{"formula": "bare copper(111)", "case": "reaction [C4H9S]* + Hf(NO3)4 → NO3* + [C4H9S]Hf(NO3)3 at a full inhibitor layer of butanethiol (bound by BuSH → C4H9S* + ½ H2; 6.1 per nm²), 1.48 nm² cell, gas at 10 Pa", "xc": "transition-state theory on r²SCAN+rVV10", "remark": "not checked against measurements; a surface atom is drawn up, over an unknown barrier; an inhibitor lifts off the surface, over an unknown barrier; from a constrained structure, not a true saddle; includes a rearrangement of the surface; the top may be a constrained point on the way into the layer; with estimated vibrations", "log10 of the prefactor of the reaction from the adsorbed state in s⁻¹ (250 °C)": 13.0, "log10 of the rate constant of the reaction from the adsorbed state in s⁻¹ (250 °C)": -16.5}
{"formula": "amorphous SiO2 with 4.1 OH/nm²", "case": "reaction O-H* + Ru(EtCp)(dmpd) → O-Ru(EtCp)* + Hdmpd (Ru(EtCp)(dmpd) = (2,4-dimethylpentadienyl)(ethylcyclopentadienyl)ruthenium) at a full inhibitor layer of butylphosphonic acid (bound by BuPO3H2 + OH* → PC4H10O3* + H2O; 3.4 per nm²), 1.45 nm² cell, gas at 10 Pa", "xc": "transition-state theory on r²SCAN+rVV10", "remark": "not checked against measurements; from a constrained structure, not a true saddle; one patch of a glass that a learned potential made; the slab has a lower form; with estimated vibrations", "log10 of the prefactor of the reaction from the adsorbed state in s⁻¹ (250 °C)": 13.4, "log10 of the rate constant of the reaction from the adsorbed state in s⁻¹ (250 °C)": -20.8}